Q: What does ωB97M-V//ωB97X-D3(BJ) give for the gas-phase dissociative ionization e⁻ + Ga(vinyl)3 → Ga(vinyl)2 + C2H3⁺ + 2 e⁻ (remark: not checked against measurements)?
A: The thermochemical reaction threshold ΔE(0 K) is 12.10 eV.

Task: estimate the ωB97M-V//ωB97X-D3(BJ) result for the gas-phase ion-pair formation e⁻ + CHClBr → CHCl⁺ + Br⁻ + e⁻ (remark: not checked against measurements).
Answer: thermochemical reaction threshold ΔE(0 K) 8.77 eV

Q: What does ωB97M-V//ωB97X-D3(BJ) give for the reaction CH3CF=CH2(g) + e⁻ → CH2CFCH2(g) + H⁻(g) (parent molecule: 2-fluoropropene) (remark: not checked against measurements)?
A: The thermochemical reaction threshold ΔE(0 K) is 3.02 eV.

Q: What does ωB97M-V//ωB97X-D3(BJ) give for the gas-phase dissociative ionization e⁻ + GeH3Et → GeH2Et⁺ + H + 2 e⁻ (remark: not checked against measurements)?
A: The thermochemical reaction threshold ΔE(0 K) is 10.69 eV.

Task: estimate the PBE0-D3(BJ)//ωB97X-D3(BJ) result for gas-phase dissociative electron capture by [Ni(CO)3(py)] producing [Ni(CO)3]⁻ and neutral pyridine (py: pyridine) (remark: not checked against measurements; the double hybrid and the other functionals disagree).
Answer: thermochemical reaction threshold ΔE(0 K) -0.48 eV

Q: What does B2GP-PLYP-D3(BJ)//ωB97X-D3(BJ) give for the gas-phase dissociative ionization e⁻ + ZnEt2(NHMe2) → ZnEt(NHMe2) + C2H5⁺ + 2 e⁻ (remark: not checked against measurements)?
A: The thermochemical reaction threshold ΔE(0 K) is 10.94 eV.

Q: What does B2GP-PLYP-D3(BJ)//ωB97X-D3(BJ) give for the gas-phase dissociative ionization e⁻ + NiCp(allyl) → Ni(allyl) + Cp⁺ + 2 e⁻ (remark: not checked against measurements)?
A: The thermochemical reaction threshold ΔE(0 K) is 12.52 eV.

Task: estimate the CCSD(T)//ωB97X-D3(BJ) result for the gas-phase dissociative ionization e⁻ + GaMe2(AsH3) → GaMe(AsH3)⁺ + CH3 + 2 e⁻ (remark: not checked against measurements).
Answer: thermochemical reaction threshold ΔE(0 K) 8.61 eV

Task: estimate the PBE0-D3(BJ)//ωB97X-D3(BJ) result for the gas-phase electron-impact dissociative ionization e + ZrCl4(CO) → ZrCl3(CO)⁺ + Cl + 2e (remark: not checked against measurements).
Answer: thermochemical reaction threshold ΔE(0 K) 11.70 eV

Q: What does r2SCAN-D4//ωB97X-D3(BJ) give for the gas-phase dissociative ionization e⁻ + HfCp2F2 → HfCp2F⁺ + F + 2 e⁻ (remark: not checked against measurements)?
A: The thermochemical reaction threshold ΔE(0 K) is 12.17 eV.

Task: estimate the ωB97M-V//ωB97X-D3(BJ) result for the gas-phase ion-pair formation e⁻ + SiMe3(OtBu) → SiMe2(OtBu)⁺ + CH3⁻ + e⁻ (remark: not checked against measurements).
Answer: thermochemical reaction threshold ΔE(0 K) 9.58 eV

Q: What does PBE0-D3(BJ)//ωB97X-D3(BJ) give for the gas-phase DEA reaction TaO2F + e⁻ → TaO2⁻ + F (remark: not checked against measurements)?
A: The thermochemical reaction threshold ΔE(0 K) is 3.76 eV.